Computed values

## MnFe(BO₃)₂ (P1̄)
DFT-HSE06 results
max abs(m) in Fe atomic spheres: 4.06 μB
max abs(m) in Mn atomic spheres: 3.37 μB

## Sr(BF₄)₃ (P6₃/m)
DFT-r2SCAN results
B 2p orbital occupancy per atom: 0.8
centroid of the occupied B 2p PDOS (EF = 0): -4.28 eV
F 2p orbital occupancy per atom: 5.5
centroid of the occupied F 2p PDOS (EF = 0): -2.04 eV

## SrCa₂Ag₂ (I4/mmm)
DFT-r2SCAN results
reflectivity at 450 nm: 65 %
reflectivity at 550 nm: 72 %
reflectivity at 633 nm: 75 %
reflectivity at 650 nm: 76 %

## Fr₂Sr₂BiSb (P4mm)
r2SCAN+rVV10 shifted to the HSE06 gap results
ordinary refractive index at 589 nm: 3.27
refractive index nc at 589 nm: 3.66